DFT results

r²SCAN predicts that a neutral indium monovacancy (V_In) (site 4 of 5) in GaIn5P3As3 in Pm, #6 (24 atoms/cell) has a mean outward shift of the defect site's first shell of neighbours of -0.153 Å and a largest shift of a host atom of 0.279 Å. WC predicts that a neutral bromine monovacancy (V_Br) in RuCs2Cl5Br in I4mm, #107 (36-atom cell, μi = μi(pure element)) has a defect formation energy of 1.61 eV. r²SCAN predicts that CoZn5Hf6N2 in Cm, #8 (pair in the close arrangement) (remark: doubtful: the average over energy may be far from the value at the Fermi level itself, and can even change the other way) has a density of states within about 0.4 eV of the Fermi level of 0.546 states/eV per atom. HSE predicts that ReK3C4N4O2 in P-1, #2 has a lattice constant a of 6.451 Å, a lattice constant b of 7.002 Å and a lattice constant c of 7.514 Å. HSE predicts that Sn3Sc4Y2O2 (101) in I4/mmm, #139 (4.3 Å slab) has a theoretical band gap of 0.00 eV. PET-OMat-S (machine-learned potential) predicts that Cu2Ag3 in R-3m, #166 has a lowest optical phonon at the zone centre (negative if imaginary) of 46.44 cm⁻¹. HSE predicts that the (110) surface of W2Mo13 in P-1 (8.4 Å film) (remark: doubtful: a label or description may not fit the structure that was computed) has a work function of 3.59 eV. DFT-LDA predicts that the (11-20) surface of AgAl7 in R-3m (5.7 Å film) (remark: doubtful) has a density of states within about 0.2 eV of the Fermi level of 0.469 states/eV per atom. r²SCAN gives ScHf3Pt2 in Pmc21 a density of states within about 0.4 eV of the Fermi level of 0.524 states/eV per atom. r²SCAN predicts that ordered Hf0.25Ti0.75Au in Fmm2, #42 has a density of 13.16 g/cm³, a mean distance to the nearest neighbour of 2.838 Å, a lattice constant a of 6.063 Å, a lattice constant b of 9.318 Å, a lattice constant c of 9.914 Å and a mean distance from Ti to its 12 nearest neighbours of 2.921 Å. rMS-RPBEl predicts that Mg4Ca3 (0001) in P63/m, #176 (5.4 Å slab) has a work function of 2.96 eV. GGA-PBEsol predicts that ordered inverse spinel TiMg2O4 has an energy of formation of -2.95 eV/atom. Measurements on TiMg2O4 (Fd-3m) find a formation enthalpy of -2165 kJ/mol (298 K). GGA-PBEsol gives a (11-20) film of PdMg3 (≈12 Å thick, Mg → Cd substitution at the outermost Mg sites) a mean distance to the nearest neighbour of 2.670 Å, a height between the outermost atoms of 9.387 Å and a distance from a replaced site to the nearest atom of the rest of the film of 2.733 Å. GGA-PBEsol predicts that SnMgNa2Se4 in I-4, #82 has a hole mass (harmonic mean over directions) of 0.549 m_e, an elastic constant C11 of 51.48 GPa, an elastic constant C12 of 22.09 GPa, an elastic constant C13 of 21.70 GPa and an elastic constant C33 of 16.43 GPa. BEEF-vdW predicts that Ga3PtMg3Ge2 (10-10) in P-62m, #189 (11.7 Å slab) (remark: doubtful: it includes the strain energy of another functional's geometry) has a surface energy of 0.69 J/m2. GGA-PBEsol predicts that a neutral tellurium monovacancy (V_Te) (site 1 of 3) in ZnHg4Se2Te3 in Imm2, #44 (30 atoms/cell) has a mean outward shift of the defect site's first shell of neighbours of -0.186 Å and a largest shift of a host atom of 0.909 Å.